Calculations on MgC2 [P42/mnm] (-0.75% biaxial strain in the (110) plane) with HSE yield a lattice constant a of 3.915 Å, a lattice constant c of 4.905 Å, a density of 2.135 g/cm³, a mean distance to the nearest neighbour of 1.544 Å, a shortest distance from C to its first shell of neighbours of 1.242 Å and a longest distance from C to its first shell of neighbours of 1.244 Å. Measurements on unstrained MgC2 (tetragonal, P42/mnm) find a = 3.92, c = 5.02 Å and a density of 2.07 g/cm³. With GGA-PBEsol, we obtain for Fe3Zn [I4/mmm] a density of 8.311 g/cm³, a mean distance to the nearest neighbour of 2.499 Å, a lattice constant a of 3.760 Å, a lattice constant c of 6.583 Å and a shortest distance from Fe to another atom of 2.499 Å.